Simulation summary

RhNbO4 (#109) / r2SCAN shifted to the HSE06 gap / theoretical onset above band gap: 0.12 eV / onset of direct absorption at 10 per μm: 3.08 eV / direct absorption at 589 nm: 0.00 per μm / efficiency of an ideal solar cell 0.5 μm thick by direct absorption: 9.5 %
LiBaMnS3 (#11) / r²SCAN / mean Bader charge (Li): 0.89 e / mean Bader charge (Ba): 1.53 e / mean Bader charge (Mn): 1.26 e / mean Bader charge (S): -1.23 e